DFT results

sX-LDA run on BaBi in No. 12 finished: computed band gap = 0.00 eV
DFT-r2SCAN run on NbVAg8 in No. 65 finished: computed band gap = 0.00 eV
DFT-HSE06 run on LaPt3 in No. 221, constrained to the LaSn3 lattice finished: electronic density of states near the Fermi level (within about 0.2 eV) = 0.350 states/eV per atom
DFT (LDA) run on CsK2OI in No. 123 finished: volume per atom = 30.6 Å^3/atom
HSE06+D3(BJ) run on Hf2TiS5Se in Cm finished: lowest Γ-point phonon frequency excluding acoustic modes (imaginary reported as negative) = 53.07 cm⁻¹
DFT-PBEsol run on Ta4Co7Rh in No. 2 finished: bulk modulus B_0 = 260 GPa
LAK run on TaAs2 in P6222, at 10 GPa finished: volume per atom = 16.1 Å^3/atom
SevenNet-l3i5 (machine-learned potential) run on ScInSe2 in R3m (remark: without LO-TO splitting) finished: highest phonon wavenumber at q = 0 (without LO–TO splitting) = 234 cm⁻¹
rVV10 run on InGeSbSe4 in No. 160 finished: lowest Γ-point phonon frequency excluding acoustic modes (imaginary reported as negative) = 37.16 cm⁻¹
DFT-HSE06 run on Rb3YCl6 in No. 148 finished: lowest Γ-point phonon frequency excluding acoustic modes (imaginary reported as negative) = 47.12 cm⁻¹
DFT-r2SCAN run on MoTa4NbC6 in No. 156 finished: ΔE_f = -0.59 eV atom⁻¹
HSE12 run on Sc8Si5C in No. 82 finished: volume per atom = 18.6 Å^3/atom